Computed values

When PF(ads) on Ru(0001) is calculated with rev-vdW-DF2, the net Bader charge on the adsorbate is -0.13 e, the work function change on adsorption (one adsorbate per 1.02 nm²) is 0.16 eV and the highest harmonic wavenumber of the adsorbate is 798 cm-1.